Computed values

r2SCAN run on LaNi2H4 (Cmmm) finished: formation energy from the elements = -0.36 eV atom⁻¹
r2SCAN run on tetragonal GdNi4B4 (P42/n) finished: formation energy from the elements = -0.43 eV atom⁻¹
PBEsol run on cubic Ba2HfTiO6 (Fm-3m) finished: formation energy from the elements = -3.32 eV atom⁻¹
r2SCAN+rVV10 run on orthorhombic SbTeCl (Pmn21) finished: formation energy from the elements = -0.49 eV atom⁻¹
optB86b-vdW run on monoclinic niobium dioxide chloride (P21/m) finished: formation energy from the elements = -2.41 eV atom⁻¹
r2SCAN+rVV10 run on trigonal Li2CeN2 (P-3m1) finished: formation energy from the elements = -1.15 eV atom⁻¹
r2SCAN+rVV10 run on trigonal NaBe4P3 (P-3m1) finished: formation energy from the elements = -0.37 eV atom⁻¹
r2SCAN+rVV10 run on rhombohedral Ge4As2Te7 (R-3m) finished: formation energy from the elements = -0.01 eV atom⁻¹
r2SCAN+rVV10 run on rhombohedral Li2AuSb (R3m) finished: formation energy from the elements = -0.53 eV atom⁻¹
r2SCAN run on tetragonal RuPdAl2 (P4/mmm) finished: formation energy from the elements = -0.90 eV atom⁻¹
HSE06 run on NaCl-type magnesium telluride finished: formation energy from the elements = -0.97 eV atom⁻¹ [experiment: MgTe (wurtzite, P63mc): formation enthalpy = -209.3 kJ/mol, or -1.085 eV/atom (298 K)]
r2SCAN+rVV10 run on Re3SnSbAs5 (Fmm2) finished: formation energy from the elements = -0.10 eV atom⁻¹